Compound  System  Functional  Surface energy σ [J m⁻²]
(111)-oriented cubic disilver oxide surface  5.4 Å thick  LDA  0.75